Calculated properties

compound; space group; case; theory; shortest Cl-Ti distance [Å]; distance of Cl from the nearest ideal Al site (a vacated one) [Å]
hexagonal Ti2AlN; P6_3/mmc; bound Cl–vacancy pair, with the vacancy on the Al site,, Cl in 3-fold Ti coordination; r²SCAN; 2.41; 0.55